Crystal  Case  Functional  Remark  Transition level above valence band of amorphous Al2O3 (+2/+1) [eV]
V_O near the a-Al2O3/a-SiO2 interface  site in the amorphous Al2O3 film, 5.4 Å off interface 2, CN = 2 (Al)  TASK  one site in one model; a metastable level in HSE06; a nearby site is lower; a lower state of another sort isn't counted; includes a wider rearrangement of the stack; not converged with the cell's size; a lower structure may be missing; the same calculation in HSE06 missed its lab check  4.31